First-principles data

Crystal  System  Method  Remark  Thermochemical threshold at 0 K [eV]
gas-phase dissociative electron attachment e⁻ + SnCl2(NHMe2) → SnCl(NHMe2)⁻ (as loosely held pieces) + Cl  -  CCSD(T)//ωB97X-D3(BJ)  not checked against measurements  3.42
gas-phase dissociative electron attachment e⁻ + SeMe(NiPr2) → SeMe + NiPr2⁻  -  ωB97M-V//ωB97X-D3(BJ)  not checked against measurements  1.20
gas-phase dissociative ionization e⁻ + As(OH)(OiPr)2 → As(OiPr)2 + OH⁺ + 2 e⁻  -  PBE0-D3(BJ)//ωB97X-D3(BJ)  not checked against measurements  16.72
gas-phase dissociative ionization e⁻ + W(CO)5(thf) → W(CO)4(thf)⁺ + CO + 2 e⁻  thf: tetrahydrofuran  B2GP-PLYP-D3(BJ)//ωB97X-D3(BJ)  not checked against measurements  8.92
gas-phase dissociative ionization e⁻ + MeSH → SMe⁺ (rearranged) + H + 2 e⁻  parent molecule: methanethiol  ωB97M-V//ωB97X-D3(BJ)  not checked against measurements  11.52
gas-phase dissociative electron attachment e⁻ + As(NEtMe)2(OH) → As(NEtMe)2⁻ + OH  -  B2GP-PLYP-D3(BJ)//ωB97X-D3(BJ)  not checked against measurements  2.84
gas-phase dissociative ionization e⁻ + AsMe2(NHtBu) → AsMe2⁺ + NHtBu + 2 e⁻  -  B2GP-PLYP-D3(BJ)//ωB97X-D3(BJ)  not checked against measurements  10.55
gas-phase ion-pair formation e⁻ + Cr(CO)5(NCMe) → Cr(CO)4(NCMe)⁻ (rearranged) + CO⁺ + e⁻  NCMe: acetonitrile  B2GP-PLYP-D3(BJ)//ωB97X-D3(BJ)  not checked against measurements; spin-contaminated  15.00
the gas-phase dissociative electron attachment e⁻ + AlCl2(hmds) → AlCl2⁻ + hmds  hmds: bis(trimethylsilyl)amido  r2SCAN-D4//ωB97X-D3(BJ)  not checked against measurements  2.48
gas-phase dissociative ionization e⁻ + Pd(NH2)(acac) → Pd(acac) + NH2⁺ + 2 e⁻  acac: acetylacetonato  r2SCAN-D4//ωB97X-D3(BJ)  not checked against measurements  13.43
gas-phase dissociative ionization e⁻ + La(OH)(OEt)2 → La(OEt)2 + OH⁺ + 2 e⁻  -  ωB97M-V//ωB97X-D3(BJ)  not checked against measurements  18.20
gas-phase dissociative ionization e⁻ + GeMe3(SMe) → GeMe3⁺ + SMe + 2 e⁻  -  CCSD(T)//ωB97X-D3(BJ)  not checked against measurements  9.76
formation of the PH3⁺/ZrCl4⁻ ion pair in electron collisions with free ZrCl4(PH3) molecules  -  CCSD(T)//ωB97X-D3(BJ)  not checked against measurements  8.64
the gas-phase dissociative ionization e⁻ + Cr(CO)4(PMe3) → Cr(CO)3(PMe3) + CO⁺ + 2 e⁻  -  B2GP-PLYP-D3(BJ)//ωB97X-D3(BJ)  not checked against measurements  15.97
gas-phase ion-pair formation e⁻ + Ru(MeCp)(NH2) → Ru(MeCp)⁺ + NH2⁻ + e⁻  -  CCSD(T)//ωB97X-D3(BJ)  not checked against measurements; some of this molecule's thresholds have a large triples correction  8.93
gas-phase ion-pair formation e⁻ + GaCl2(iPr-amd) → GaCl(iPr-amd)⁺ + Cl⁻ + e⁻  iPr-amd: N,N'-diisopropylacetamidinato  PBE0-D3(BJ)//ωB97X-D3(BJ)  not checked against measurements  6.85